DFT results

Within transition-state theory on optB88-vdW//r2SCAN+rVV10, the reaction O-[C3H9Si]* + MoO2Cl2 → O-MoO2Cl* + [C3H9Si]Cl at a full inhibitor layer of hexamethyldisilazane (bound by SiMe3(NHSiMe3) + H* → SiC3H9* + SiC3H11N; 2.7 per nm²), less one molecule per cell, on a-Al2O3 (7.2 OH/nm²) (at a gas pressure of 10 Pa, in a 1.11 nm² simulation cell) (remark: not checked against measurements; one patch of a glass that a learned potential made; the slab has a lower form; with estimated vibrations) is found to have a log10[k(400 °C)/s⁻¹] for the adsorbed precursor state reacting of 1.6. The reaction OctSH → C8H17S* + H* (by C-H scission; OctSH = 1-octanethiol) on clean W(110) surface (at a gas pressure of 10 Pa, in a 1.48 nm² simulation cell) was studied in transition-state theory on optB88-vdW//r2SCAN+rVV10 (remark: r2SCAN+rVV10 missed its lab check on sticking probabilities; crowded by its periodic images; with estimated vibrations), where its log10[k(250 °C)/s⁻¹] for the adsorbed precursor state reacting equals 4.4. Within transition-state theory on HSE06-D3(BJ)//r2SCAN+rVV10, the reaction N-H* + HfCp(NMe2)3 → N-Hf(C5H5)(NMe2)2* + HNMe2 (HfCp(NMe2)3 = (cyclopentadienyl)tris(dimethylamido)hafnium) at a full inhibitor layer of pivalic acid (bound by tBuCOOH + NH2* → C5H9O2* + NH3; 3.4 per nm²) on a-Si3N4 with 4.3 NH2/nm² and 4.3 NH/nm² (at a gas pressure of 10 Pa, in a 1.16 nm² simulation cell) (remark: not checked against measurements; from a constrained structure, not a true saddle; its edge-sharing tetrahedra may be unusually reactive; one patch of a glass that a learned potential made; the slab has a lower form; with estimated vibrations) is found to have a log10[k(250 °C)/s⁻¹] for the adsorbed precursor state reacting of -89.2. Within transition-state theory on optB88-vdW//r2SCAN+rVV10, the reaction O-H* + HfCp2Me2 → O-Hf(C5H5)Me2* + CpH (HfCp2Me2 = bis(cyclopentadienyl)dimethylhafnium) at a full inhibitor layer of aniline (bound by aniline + OH* → C6H6N* + H2O; 4.2 per nm²), less one molecule per cell, on a-HfO2 (6.7 OH/nm²) (at a gas pressure of 10 Pa, in a 1.19 nm² simulation cell) (remark: not checked against measurements; a surface atom is drawn up, over an unknown barrier; an unconfirmed saddle; one patch of a glass that a learned potential made; with estimated vibrations) is found to have a log10[k(250 °C)/s⁻¹] for the adsorbed precursor state reacting of -12.4. Within transition-state theory on optB88-vdW//r2SCAN+rVV10, the reaction [C6H6N]* + WF6 → F* + [C6H6N]WF5 at a full inhibitor layer of aniline (bound by aniline → C6H6N* + ½ H2; 4.5 per nm²) on TiN (100), bare (at a gas pressure of 10 Pa, in a 1.78 nm² simulation cell) (remark: not checked against measurements; from a constrained structure, not a true saddle; other bonds change too; the top may be a constrained point on the way into the layer; with estimated vibrations) is found to have a log10[k(400 °C)/s⁻¹] for the adsorbed precursor state reacting of -1.4. Within transition-state theory on optB88-vdW//r2SCAN+rVV10, the reaction MoO2Cl2 → MoO2Cl2* (between the inhibitors) at a full inhibitor layer of ethanol (bound by EtOH → C2H5O* + ½ H2; 5.7 per nm²), less one molecule per cell, on clean Ru(0001) surface (at a gas pressure of 10 Pa, in a 1.57 nm² simulation cell) (remark: not checked against measurements; from a constrained structure, not a true saddle; the adsorbed precursor is ionized, so this holds only at about one per cell; the inhibitors move aside, over an unknown barrier; the top may be a constrained point on the way into the layer; with estimated vibrations) is found to have a log10[k(400 °C)/s⁻¹] for the adsorbed precursor state reacting of 12.2. Within transition-state theory on optB88-vdW//r2SCAN+rVV10, the reaction O-[C8H11O2Si]* + MoCl5 → O-MoCl4* + [C8H11O2Si]Cl at a full inhibitor layer of trimethoxy(phenyl)silane (bound by SiPh(OMe)3 + H* → SiC8H11O2* + CH4O; 2.1 per nm²) on amorphous SiO2 with 4.1 OH per nm² (1.45 nm² cell, gas at 10 Pa) (remark: not checked against measurements; an unconfirmed saddle; one patch of a glass that a learned potential made; the slab has a lower form; with estimated vibrations) is found to have a log10[k(400 °C)/s⁻¹] for the adsorbed precursor state reacting of -4.4. The reaction Ta(NMe2)5 → Ta(NMe2)4* + NMe2* (Ta(NMe2)5 = pentakis(dimethylamido)tantalum) at a full inhibitor layer of acetylacetone (enol) (bound by Hacac → C5H7O2* + ½ H2; 2.7 per nm²) on clean Cu(111) surface (at a gas pressure of 10 Pa, in a 1.48 nm² simulation cell) was studied in transition-state theory on optB88-vdW//r2SCAN+rVV10 (remark: not checked against measurements; an unconfirmed saddle; the inhibitors move aside, over an unknown barrier; with estimated vibrations), where its log10[k(250 °C)/s⁻¹] for the adsorbed precursor state reacting equals -5.6. Within transition-state theory on optB88-vdW//r2SCAN+rVV10, the reaction NH2* + BuPO3H2 → O2P(OH)Bu* + NH3 (BuPO3H2 = butylphosphonic acid) on AlN(0001), with NH2 on three in four of the top Al atoms and NH3 on the rest (1.00 nm² cell, gas at 10 Pa) (remark: r2SCAN+rVV10 missed its lab check on sticking probabilities; a higher saddle may lie on the way; the polar slab has an unscreened field; with estimated vibrations) is found to have a log10[k(250 °C)/s⁻¹] for the adsorbed precursor state reacting of -16.9. Within transition-state theory on HSE06-D3(BJ)//r2SCAN+rVV10, the reaction O-H* + MoO2Cl2 → O-MoO2Cl* + HCl at a full inhibitor layer of ethanol (bound by EtOH + OH* → C2H5O* + H2O; 4.1 per nm²), less one molecule per cell, on a-TiO2 (4.1 OH/nm²) (at a gas pressure of 10 Pa, in a 1.46 nm² simulation cell) (remark: not checked against measurements; from a constrained structure, not a true saddle; one patch of a glass that a learned potential made; the products lie above the transition state; with estimated vibrations) is found to have a log10[k(400 °C)/s⁻¹] for the adsorbed precursor state reacting of 4.4. Within transition-state theory on optB88-vdW//r2SCAN+rVV10, the reaction O-H* + HfCp2Cl2 → O-Hf(C5H5)Cl2* + CpH (HfCp2Cl2 = dichlorobis(cyclopentadienyl)hafnium) on amorphous Ta2O5 with 4.7 OH per nm² (1.27 nm² cell, gas at 10 Pa) (remark: r2SCAN+rVV10 missed its lab check on sticking probabilities; one patch of a glass that a learned potential made; the slab has a lower form; with estimated vibrations) is found to have a log10[k(250 °C)/s⁻¹] for the adsorbed precursor state reacting of 2.3. Within transition-state theory on optB88-vdW//r2SCAN+rVV10, the reaction C4H12NSi* + H2O → C4H13NOSi + H* at a full inhibitor layer of bis(dimethylamino)dimethylsilane (bound by SiMe2(NMe2)2 + H* → SiC4H12N* + C2H7N; 2.3 per nm²) on hydroxylated m-ZrO2(-111) slab carrying 4.5 bridging OH per nm² (at a gas pressure of 10 Pa, in a 1.33 nm² simulation cell) (remark: r2SCAN+rVV10 missed its lab check on layers' densities and losses; a higher saddle may lie on the way; with estimated vibrations) is found to have a log10[k(250 °C)/s⁻¹] for the adsorbed precursor state reacting of -0.8. The reaction Si-H* + MoCl5 → Si-MoCl4* + HCl at a full inhibitor layer of butylphosphonic acid (bound by BuPO3H2 + H* → PC4H10O3* + H2; 5.1 per nm²), less one molecule per cell, on Si(100)-2×1:H, with a single H on every dimer atom (at a gas pressure of 10 Pa, in a 1.18 nm² simulation cell) was studied in transition-state theory on optB88-vdW//r2SCAN+rVV10 (remark: not checked against measurements; a higher saddle may lie on the way; an unconfirmed saddle; with estimated vibrations), where its log10[k(400 °C)/s⁻¹] for the adsorbed precursor state reacting equals -10.5. The reaction O-H* + HfCp(OMe)3 → O-Hf(OMe)3* + CpH (HfCp(OMe)3 = (cyclopentadienyl)trimethoxohafnium) on native copper oxide modeled as Cu2O(100) with 5.6 bridging OH nm⁻² (at a gas pressure of 10 Pa, in a 1.43 nm² simulation cell) was studied in transition-state theory on HSE06-D3(BJ)//r2SCAN+rVV10 (remark: r2SCAN+rVV10 missed its lab check on sticking probabilities; with estimated vibrations), where its log10[k(250 °C)/s⁻¹] for the adsorbed precursor state reacting equals 5.3. The reaction [C2H3O2]* + Hf(NMe2)4 → NMe2* + [C2H3O2]Hf(NMe2)3* (Hf(NMe2)4 = tetrakis(dimethylamido)hafnium) at a full inhibitor layer of acetic acid (bound by AcOH → C2H3O2* + ½ H2; 6.8 per nm²) on clean Co(0001) surface (at a gas pressure of 10 Pa, in a 1.47 nm² simulation cell) was studied in transition-state theory on optB88-vdW//r2SCAN+rVV10 (remark: not checked against measurements; from a constrained structure, not a true saddle; with estimated vibrations), where its log10[k(250 °C)/s⁻¹] for the adsorbed precursor state reacting equals -19.8.